First-principles data

compound, space group, case, observed, method, remark, formation energy per atom [eV per atom]
layered perovskite MgK₂F₄, -, -, -, PET-MAD-S 1.6 (machine-learned potential), -, -3.43
rutile tin dioxide, -, initial symmetry Pnnm, "formation enthalpy = -580.7 kJ/mol (tetragonal, 298 K)", MACE-MPA-0 (machine-learned potential), -, -1.82
tetragonal ruthenium disulfide (RuS₂), P4₂/mnm, -, RuS2 (Pa-3): formation enthalpy = -47 kcal/mol (298 K), PBEsol, -, -0.37
InAl2PAs2, P3m1, -, -, SCAN, doubtful: it includes the strain energy of another functional's geometry, -0.52